At the HSE06 on r2SCAN geometries level, As on Ge's site at the perfect screw dislocation in Ge (Fd-3m) (Burgers vector 1/2⟨110⟩, line along ⟨110⟩, core structure: glide set, reconstructed with a double period, one defect per 16.1 Å of line) (remark: the same calculation in r2SCAN missed its lab check in Si; the clean core has a lower form, which was corrected for; an electronic state is unsure) shows a segregation energy to the dislocation with E_F at VBM + 0.17 eV, sign chosen so that positive means attraction of 0.14 eV and a segregation energy to the dislocation with E_F at VBM + 0.42 eV, sign chosen so that positive means attraction of 0.23 eV.

At the HSE level, indium on the phosphorus site in zincblende indium monophosphide (spin state with total moment 1 μB for defect charge -1 and 0 μB for defect charge -2) shows an ε(-/2-) − E_v of 1.29 eV and an E_c − ε(-/2-) of 0.06 eV.

At the r2SCAN+rVV10 level, a T-phase (P42/nmc) Hf0.5Zr0.5O2 (001) film with 8 layers of metal ions and vacuum on both sides (indexing cell 3.6 × 3.6 × 5.2 Å, alternate-plane Hf/Zr order, substitution per face: 2 × (2 F for one O) per 26 Å²) (remark: not checked against measurements; it may have no barrier to the lower form; only metastable; the k-mesh can miss a band edge) shows an ionization energy of the surface with the higher vacuum level of 8.42 eV, an ionization energy of the surface with the lower vacuum level of 8.38 eV, a higher-vacuum-level-side electron affinity of 3.97 eV and an electron affinity (E_vac − E_C), lower-E_vac surface of 3.93 eV.

At the r²SCAN level, Zr on Hf's site next to interstitial N in monoclinic HfO2 (P21/c) (charge -1, on the O site with 3 Hf at 2.04 to 2.14 Å, atom: N with 1 O at 1.51 Å, 2 Hf at 2.11 to 2.20 Å and 1 Zr at 2.22 Å, part of the defect) shows a N Bader charge q (ground state) of -0.89 e.

According to RPBE, Fe at the Σ3 (111)[1-10] symmetric tilt grain boundary in fcc Cu (one solute atom per 0.66 nm²) (remark: only its sign in r2SCAN was checked against measurements) has a change in ideal work of separation per segregant atom, Rice-Wang thermodynamic model, segregant at its most favourable site on either fracture surface (negative if embrittling) of 0.01 eV.

At the harmonic transition-state theory on optB88-vdW//rev-vdW-DF2 level, the reaction MoHCp(CO)3* → MoCp(CO)3* + H* on Mo(110) precovered with 9.1 CO per nm² (1.75 nm² cell) (remark: the same calculation in rev-vdW-DF2 missed its lab check on clean surfaces' barriers; may be too fast, as any rise to the separated fragments isn't counted) shows a log10 of the forward rate constant in s⁻¹ at 200 °C of 12.8, a log10 of the forward rate constant in s⁻¹ at 300 °C of 12.8 and a log10 of the forward rate constant in s⁻¹ at 400 °C of 12.9.

At the harmonic transition-state theory on RPBE//rev-vdW-DF2 level, the loss of one H atom from adsorbed CH3CH2OH to the Ru(0001) surface, leaving CH3CH2O* and H*, at a CH2CHCHCH2 precoverage of 2.0 per nm² (slab cell with a surface area of 1.02 nm²) (remark: the reactant is unbound in this method, so this means little) shows a log10 of the forward rate constant in s⁻¹ at 200 °C of 7.7, a log10 of the forward rate constant in s⁻¹ at 300 °C of 8.6 and a log10 of the forward rate constant in s⁻¹ at 400 °C of 9.3.

At the HSE06 on r2SCAN geometries level, a Zn atom (bonded to 5 O; to 4 O without the defect; 3.96 Å from the defect) at an O vacancy holding two H (charge 0; as two H on metals; the missing O was bonded to 2 Ga and 1 Zn; nearest metals Ga at 1.8 Å, Ga at 2.1 Å, Zn at 2.1 Å, Ga at 3.5 Å and Zn at 3.7 Å) in amorphous ternary oxide containing gallium and zinc in a mole ratio of 1 to 1 (remark: such values missed their lab check; a learned potential made the glass) shows a ⁶⁷Zn NMR quadrupolar coupling parameter C_Q of 21.3 MHz.

At the r²SCAN level, Hf on Si's site next to a vacancy of N in β-Si3N4 (P63/m) (on the N site with 3 Si neighbours at a mean 1.74 Å, net spin 1 μB at charge -2 and 0 μB at charge -3) (remark: such energies were too low in their lab check) shows a Franck-Condon photoionization energy for electron release from charge -3 of 1.23 eV and a vertical PL energy, valence band hole captured by the defect at q = -3 of 3.76 eV.

According to r²SCAN, Ag dissolved in niobium(IV) carbide (Fm-3m) (chemical-potential range limited by precipitation of the pure elements or by vacancies forming spontaneously, without other compounds as competing phases) (remark: not checked against measurements; this route is in doubt) has an equilibrium activation energy for diffusion by the interstitial mechanism, relative to its most stable site (Nb-rich limit) of 7.48 eV and an equilibrium activation energy for diffusion by the interstitial mechanism, relative to its most stable site (C-rich limit) of 7.54 eV.

At the HSE level, rhodium on the aluminum site in α-aluminium oxide (charge +2, spin 1, about C1 symmetry, nucleus: O with 1 Rh at 1.84 Å and 3 Al at 1.93 to 2.11 Å, 1.84 Å from the atom with the most spin) shows a ¹⁷O isotropic hyperfine coupling constant of -13.0 MHz, an A_dip(¹⁷O) (A∥ = A_iso + 2A_dip) of -13.6 MHz, a ¹⁷O C_Q of -3.34 MHz, an EFG asymmetry parameter η of 0.25, an atomic spin population (Voronoi partitioning) of 0.305 electrons and an atomic s spin population ρ_s (PAW sphere) of 0.005 electrons.

According to r2SCAN on HSE06 geometries, gold at an interstitial site in alpha-gallium mononitride (charge 0, spin 1/2, about C1 symmetry, nucleus: Ga with 4 N at 1.93 to 1.95 Å, 4.92 Å from the atom with the most spin) (remark: the isotropic part lacks core polarization; in a test radical the isotropic part was over 25% off the all-electron value) has a Fermi contact term for ⁶⁹Ga of 99.7 MHz and a ⁶⁹Ga anisotropic hyperfine parameter b (A∥ = a + 2b) of 4.25 MHz.

At the ωB97M-V/SMD//B3LYP-D4 level, Si-Si scission by HF(aq) (Si model cluster: SiH2(SiH3)-SiH3) (with 4 extra explicit water molecules and 1 M etchant, via an associative route other than the lowest route identified) (remark: this method missed its lab check) shows an effective activation Gibbs energy at 25 °C (maximum rise above the lowest preceding minimum, reactants included) of 108.6 kJ mol⁻¹.

According to LAK ΔSCF on r2SCAN geometries, an O atom (neighbours Zn at 2.03 Å (which has 4 O), Zn at 2.08 Å (4 O), In at 2.09 Å (5 O), In at 2.17 Å (5 O); 3.36 Å from the defect) at an O vacancy (charge +2; the missing O was bonded to 3 In; nearest metals In at 2.0 Å, In at 2.3 Å, Zn at 3.3 Å, In at 3.3 Å and In at 3.6 Å) in amorphous In-Zn oxide (In:Zn = 2:1) (remark: not checked against measurements; a learned potential made the glass; the structure isn't a minimum in HSE06; includes a lasting rearrangement of the glass; without the cell's charged background, about 0.2 eV higher per unit of positive charge) has an O 1s BE shift vs. mean O BE of the defect-free film of -0.13 eV.

According to rev-vdW-DF2, the band of the Si-O stretch of O bonded to Ru and Si (one mode per cell) at the reacting site before the step O-Ru(C5H5)* + HCOOH → O-Ru(O2CH)* + CpH (earlier: RuCp2 binds at O-H and loses Cp as CpH) on α-cristobalite SiO2(101) with 4.9 single silanols per nm² (1.6 nm² cell) (remark: not checked against measurements) has an out-of-plane IR intensity per cell of 200 km/mol.

According to HSE, the vacancy–silver complex (V_Zn–Ag_Zn) in wurtzite zinc monoxide (charge -2, spin 1/2, about Cs symmetry, nucleus: Ag with 4 O at 1.97 to 2.39 Å, part of the defect and with the most spin) (remark: transition-metal guests' couplings missed their lab check; the orbital term is left out, and may be large) has an isotropic hyperfine coupling constant of ¹⁰⁷Ag of -148 MHz and an axial component b of the ¹⁰⁷Ag hyperfine tensor (A_∥ = A_iso + 2b) of -31.9 MHz.

According to r²SCAN, cleavage along a (111) plane doped with As at Ir sites in iridium (Fm-3m) (3.91 As atoms/nm² (1 per 4 primitive in-plane cells), charge-neutral supercell, cleavage plane between atomic layers 2.22 Å apart, As in the crystal prior to cleavage) has a q_Bader(As) of 0.48 e, a shortest arsenic-iridium distance of 2.718 Å and an expansion perpendicular to the sheet of 0.06 Å.

At the r2SCAN + transition-state theory level, oxygen vacancy (V_O) in amorphous indium gallium oxide with In:Ga = 1:1 (average over sites) (remark: a learned potential made the glass; not checked against measurements) shows a log10 rate constant (s⁻¹) at 100 °C for the lowest-barrier vacancy migration step, q = +2 of 4.2.

According to HSE06-D3(BJ)//r2SCAN+rVV10 with a ωB97M-V cluster correction, the reaction Si-H* + Ge(NMe2)4 → Si-Ge(NMe2)3* + HNMe2 (ligand exchange on a hydrogen-ended surface) on hydrogen-passivated Si(100)-2×1 surface with one H bonded to each dimer Si atom (A_cell = 1.18 nm²) (remark: not checked against measurements) has a barrier height ΔE‡ referenced to the adsorbed reactant state of 1.05 eV, a transition state energy E_TS referenced to the non-interacting reactants of 0.32 eV, an E_a,rev (from adsorbed products) of 1.42 eV and an overall barrier for reaction and desorption, taken as the largest uphill energy difference from any earlier to any later state of 1.05 eV.

At the LAK on r2SCAN geometries level, a Ga atom (bonded to 5 O at 1.86 to 2.02 Å) in amorphous In-Ga-Zn oxide (In:Ga:Zn = 1:3:2) (defect-free, quenched sample 6) (remark: such values missed their lab check; a learned potential made the glass) shows a ⁷¹Ga QCC (C_Q) of -7.8 MHz.

At the LAK on r2SCAN geometries level, an O atom (bonded to 3 In and 1 Ga; 3.81 Å from the defect) at an O vacancy (charge +2; the missing O was bonded to 4 In; nearest metals In at 1.8 Å, In at 2.3 Å, In at 2.5 Å, In at 2.8 Å and Ga at 3.5 Å) in amorphous ternary oxide containing indium and gallium in a mole ratio of 2 to 1 (remark: such values missed their lab check; a learned potential made the glass; includes a lasting rearrangement of the glass; the sign means little, as η is near 1) shows a nuclear quadrupole coupling constant C_Q of ¹⁷O of 2.36 MHz.

At the transition-state theory on RPBE//r2SCAN+rVV10 level, the reaction C2H4(g) → C2H4* (addition to dangling bonds; one C atom bonds to each site) at two top atoms that face each other across a trough (bare C and bare C) on otherwise H-passivated C(110) diamond surface (in-plane supercell area 1.07 nm²) (remark: r2SCAN+rVV10 missed its lab check on barriers) shows a log₁₀ of the rate of crossing the barrier from the gas, per free site, in s⁻¹, at p = 1 Torr and T = 700 °C of -3.3, a log₁₀ of the rate of crossing the barrier from the gas, per free site, in s⁻¹, at p = 1 Torr and T = 900 °C of -2.3 and a log₁₀ of the rate of crossing the barrier from the gas, per free site, in s⁻¹, at p = 1 Torr and T = 1100 °C of -1.6.

At the r2SCAN+rVV10 on rev-vdW-DF2 geometries level, an ordered monolayer of the alkyne C20H38 (R-C≡CH → RCC* + ½ H2, R = octadecyl) on pristine Co(0001) (molecular coverage 4.76 nm⁻², 1 per periodic cell) (remark: not checked against measurements) shows a monolayer formation energy per molecule from the uncoated substrate and the vapor (negative values favorable) of -3.40 eV and a work function Φ of the uncoated substrate of 5.12 eV.

At the HSE level, iridium on the silicon site in zircon (ZrSiO4) shows a nearest-neighbour Ir–O distance, charge state -3 of 1.97 Å, a magnitude of the Ir displacement from its lattice site for defect charge -3 of 0.98 Å, a nearest-neighbour Ir–O distance, charge state -4 of 1.97 Å, a magnitude of the Ir displacement from its lattice site for defect charge -4 of 0.84 Å, a nearest-neighbour Ir–O distance, charge state -5 of 1.98 Å and a magnitude of the Ir displacement from its lattice site for defect charge -5 of 0.92 Å.